DFT results

Formula, Space group, System, Functional, Result
YRhS, F-43m, -, rSCAN, ΔEf -1.18 eV atom⁻¹
FeCuN, P4/nmm, at 8 GPa, r2SCAN, mean density of states in a window of roughly ±0.2 eV centred on EF 0.489 states/eV per atom; spin polarization P close to the Fermi level -11.00 %; largest local spin magnetic moment μ_spin 3.062 Bohr magnetons